Simulation summary

Within r2SCAN+rVV10, monoclinic C14H16N6O4 (P21) is found to have an electron mass (at 13° from the normal to the bc plane) of 9.6 m_e, an electron mass (along b) of 13 m_e and an electron mass (at 13° from c) of 15 m_e.
Within r2SCAN+U, orthorhombic FrTlNiF6 (francium thallium nickel fluoride) (Imma) is found to have an electron mass (along b) of 0.70 m_e, an electron mass (along a) of 0.80 m_e and an electron mass (along c) of 0.89 m_e.